Q: What does HSE06 hybrid DFT give for Ba3CaGe2O6 (space group P-3m1)?
A: The ion-clamped dielectric constant is 4.03, the refr. index is 2.01, the optical birefringence is 0.007, the sub-bandgap reflectance is 0.112 and the electronic polarisability is 25.6 Å³ per formula unit.

Q: What does HSE06 hybrid DFT give for BaLa2O10Ti3 (space group Cmcm)?
A: The ion-clamped dielectric constant is 4.58, the refr. index is 2.14, the optical birefringence is 0.072, the sub-bandgap reflectance is 0.132 and the electronic polarisability is 27.7 Å³ per formula unit.

Q: What does HSE06 hybrid DFT give for vacancy-ordered double perovskite Br6PdRb2?
A: The ion-clamped dielectric constant is 4.38, the refr. index is 2.09, the optical birefringence is 0.000, the sub-bandgap reflectance is 0.125 and the electronic polarisability is 34.6 Å³ per formula unit.

Task: estimate the r²SCAN+U and HSE06 result for FeO3S (space group R-3).
Answer: ion-clamped dielectric constant 3.28, ε_ionic 5.20, refr. index 1.81, optical birefringence 0.011, sub-bandgap reflectance 0.083 and electronic polarisability 6.34 Å³ per formula unit

Q: What does HSE06 hybrid DFT give for Ca2CoSi2O7 (space group P-421m)?
A: The ion-clamped dielectric constant is 2.83, the refr. index is 1.68, the optical birefringence is 0.022, the sub-bandgap reflectance is 0.065 and the electronic polarisability is 13.9 Å³ per formula unit.
When it is measured, the refractive index is 1.6764 (at 589 nm, greatest principal value).

Q: What does r²SCAN+U and HSE06 give for MoO6TiZr (space group Pc)?
A: The ion-clamped dielectric constant is 5.84, the ε_ionic is 41.5, the refr. index is 2.42, the optical birefringence is 0.133, the sub-bandgap reflectance is 0.172 and the electronic polarisability is 15.4 Å³ per formula unit.

Q: What does HSE06 hybrid DFT give for CsN3O11U (space group R-3c)?
A: The ion-clamped dielectric constant is 2.33, the refr. index is 1.53, the optical birefringence is 0.143, the sub-bandgap reflectance is 0.044 and the electronic polarisability is 19.4 Å³ per formula unit.

Q: What does HSE06 hybrid DFT give for B3Be3F4LiO9Sr3 (space group R3m)?
A: The ion-clamped dielectric constant is 2.44, the refr. index is 1.56, the optical birefringence is 0.056, the sub-bandgap reflectance is 0.048 and the electronic polarisability is 20.3 Å³ per formula unit.

Task: estimate the r2SCAN meta-GGA result for GeO4PbSr (space group P212121).
Answer: ion-clamped dielectric constant 3.97, ε_ionic 11.8, refr. index 1.99, optical birefringence 0.037, sub-bandgap reflectance 0.110 and electronic polarisability 13.0 Å³ per formula unit

Task: estimate the r²SCAN and r²SCAN+rVV10 result for MoS2 (space group P-6m2).
Answer: ion-clamped dielectric constant 10.2, ε_ionic 0.07, refr. index 3.20, optical birefringence 1.634, sub-bandgap reflectance 0.275 and electronic polarisability 10.7 Å³ per formula unit
Experimentally, MoS2 (2H, P63/mmc) has an electronic permittivity of 6.25 (single crystal, along c, 298 K, infrared reflectance). Experimentally, MoS2 (P63/mmc) has a size of the birefringence of 2.3 (single crystal). Experimentally, MoS2 (hexagonal, P63/mmc) has a refractive index of 4.7 (at 589 nm, single value for anisotropic crystal).

Task: estimate the r²SCAN and r²SCAN+rVV10 result for Mo2S4Se2W (space group P3m1).
Answer: ion-clamped dielectric constant 11.3, ε_ionic 0.14, refr. index 3.36, optical birefringence 1.498, sub-bandgap reflectance 0.293 and electronic polarisability 32.4 Å³ per formula unit

Task: estimate the r²SCAN and r²SCAN+rVV10 result for PtN2S2 (space group C2/m).
Answer: ion-clamped dielectric constant 6.68, ε_ionic 0.51, refr. index 2.58, optical birefringence 1.244, sub-bandgap reflectance 0.195 and electronic polarisability 15.5 Å³ per formula unit

Task: estimate the HSE06 hybrid DFT result for ClF5GeO2 (space group C2221).
Answer: ion-clamped dielectric constant 2.27, refr. index 1.51, optical birefringence 0.106, sub-bandgap reflectance 0.041 and electronic polarisability 8.42 Å³ per formula unit

Task: estimate the r²SCAN+U and HSE06 result for CrCuF6K (space group P21/c).
Answer: ion-clamped dielectric constant 2.26, ε_ionic 5.61, refr. index 1.50, optical birefringence 0.026, sub-bandgap reflectance 0.041 and electronic polarisability 8.56 Å³ per formula unit

Task: estimate the r²SCAN+U and HSE06 result for Ba2Cu2NiF12 (space group P-1).
Answer: ion-clamped dielectric constant 3.28, ε_ionic 5.90, refr. index 1.81, optical birefringence 0.212, sub-bandgap reflectance 0.083 and electronic polarisability 23.1 Å³ per formula unit

Q: What does HSE06 hybrid DFT give for INaO6Pb2 (space group P21/c)?
A: The ion-clamped dielectric constant is 4.26, the refr. index is 2.06, the optical birefringence is 0.083, the sub-bandgap reflectance is 0.121 and the electronic polarisability is 17.5 Å³ per formula unit.

Q: What does r2SCAN meta-GGA give for AgLaO3 (space group Pbcm)?
A: The ion-clamped dielectric constant is 6.04, the ε_ionic is 8.38, the refr. index is 2.46, the optical birefringence is 0.597, the sub-bandgap reflectance is 0.178 and the electronic polarisability is 11.2 Å³ per formula unit.

Task: estimate the r2SCAN meta-GGA result for O8SnSr6 (space group Fm-3m).
Answer: ion-clamped dielectric constant 3.35, ε_ionic 8.74, refr. index 1.83, optical birefringence 0.000, sub-bandgap reflectance 0.086 and electronic polarisability 27.3 Å³ per formula unit

Q: What does HSE06 hybrid DFT give for GdVO4 (space group I41/amd)?
A: The ion-clamped dielectric constant is 3.83, the refr. index is 1.96, the optical birefringence is 0.183, the sub-bandgap reflectance is 0.105 and the electronic polarisability is 9.56 Å³ per formula unit.

Task: estimate the r2SCAN meta-GGA result for InO8P2Sc (space group I-4m2).
Answer: ion-clamped dielectric constant 3.40, ε_ionic 6.75, refr. index 1.84, optical birefringence 0.101, sub-bandgap reflectance 0.088 and electronic polarisability 13.7 Å³ per formula unit

Task: estimate the r²SCAN and HSE06 result for CuLu2O14S2Te2 (space group P-1).
Answer: ion-clamped dielectric constant 3.14, ε_ionic 5.67, refr. index 1.77, optical birefringence 0.137, sub-bandgap reflectance 0.078 and electronic polarisability 29.3 Å³ per formula unit

Q: What does HSE06 hybrid DFT give for BaN2Zr (space group P4/nmm)?
A: The ion-clamped dielectric constant is 6.20, the refr. index is 2.49, the optical birefringence is 0.062, the sub-bandgap reflectance is 0.182 and the electronic polarisability is 11.1 Å³ per formula unit.

Q: What does r2SCAN meta-GGA give for RbZnBe3F9 (space group P-6c2)?
A: The ion-clamped dielectric constant is 1.88, the ε_ionic is 2.68, the refr. index is 1.37, the optical birefringence is 0.007, the sub-bandgap reflectance is 0.025 and the electronic polarisability is 10.1 Å³ per formula unit.

Q: What does r²SCAN and r²SCAN+rVV10 give for Pt2S6Sn (space group C2/m)?
A: The ion-clamped dielectric constant is 9.57, the ε_ionic is 2.83, the refr. index is 3.09, the optical birefringence is 0.978, the sub-bandgap reflectance is 0.261 and the electronic polarisability is 32.9 Å³ per formula unit.

Task: estimate the r²SCAN and r²SCAN+rVV10 result for Bi2SSe2 (space group R-3m).
Answer: ion-clamped dielectric constant 14.2, ε_ionic 41.0, refr. index 3.77, optical birefringence 0.839, sub-bandgap reflectance 0.338 and electronic polarisability 27.3 Å³ per formula unit

Q: What does HSE06 hybrid DFT give for CuC3N3H4Br (space group P-1)?
A: The ion-clamped dielectric constant is 3.06, the refr. index is 1.75, the optical birefringence is 0.176, the sub-bandgap reflectance is 0.074 and the electronic polarisability is 13.7 Å³ per formula unit.

Q: What does r2SCAN meta-GGA give for RbBi(SCN)4 (space group P21212)?
A: The ion-clamped dielectric constant is 3.97, the ε_ionic is 9.28, the refr. index is 1.99, the optical birefringence is 0.346, the sub-bandgap reflectance is 0.110 and the electronic polarisability is 34.4 Å³ per formula unit.

Q: What does HSE06 hybrid DFT give for Cl9KW3 (space group P-31m)?
A: The ion-clamped dielectric constant is 3.78, the refr. index is 1.94, the optical birefringence is 0.013, the sub-bandgap reflectance is 0.103 and the electronic polarisability is 38.7 Å³ per formula unit.

Q: What does r²SCAN and r²SCAN+rVV10 give for anti-Ruddlesden-Popper Ba4Sb2O (space group I4/mmm) (remark: has imaginary modes)?
A: The ion-clamped dielectric constant is 8.00, the refr. index is 2.83, the optical birefringence is 0.123, the sub-bandgap reflectance is 0.228, the electronic polarisability is 42.0 Å³ per formula unit and the maximum polar LO phonon wavenumber is 260 1/cm.

Q: What does HSE06 hybrid DFT give for FeMoO8Sr4 (space group C2/m)?
A: The ion-clamped dielectric constant is 4.43, the refr. index is 2.11, the optical birefringence is 0.099, the sub-bandgap reflectance is 0.127 and the electronic polarisability is 24.9 Å³ per formula unit.

Task: estimate the r2SCAN meta-GGA result for HfO2 (space group Pbca).
Answer: ion-clamped dielectric constant 4.56, ε_ionic 13.5, refr. index 2.13, optical birefringence 0.070, sub-bandgap reflectance 0.131 and electronic polarisability 4.48 Å³ per formula unit
Measurements on HfO2 (phase not stated) find an electronic permittivity of 4 (refractive index squared) and a refractive index of 1.95 (infrared).

Task: estimate the r²SCAN and HSE06 result for La4MnOSe6 (space group P63mc).
Answer: ion-clamped dielectric constant 7.32, ε_ionic 15.6, refr. index 2.71, optical birefringence 0.028, sub-bandgap reflectance 0.212 and electronic polarisability 48.0 Å³ per formula unit